Computed values

- nickel cadmium silicide Ni4Cd3Si3 (Pm), +2.4% biaxial strain in the (100) plane, other dimensions held: DFT-PBEsol (remark: doubtful) strain energy E_s 15.12 meV per atom